formula & case & functional & remark & log10 of the equilibrium site occupancy (fraction of sites) by the intact molecule at 250 °C, neglecting reactions \\
\hline
a-HfO2 (F coverage: 6.7 nm⁻²) & Mo(CO)6 adsorbed, 1.19 nm² cell, gas at 10 Pa & transition-state theory on r2SCAN+rVV10 & not checked against measurements; includes a rearrangement of the surface; one patch of a glass that a learned potential made; the slab has a lower form & -5.1 \\